Simulation summary

According to N12, a (110)-oriented PtIr5 surface (P4/mmm) (film thickness 5.8 Å) (remark: doubtful: it includes the strain energy of another functional's geometry) has an E_surf of 2.91 J/m2.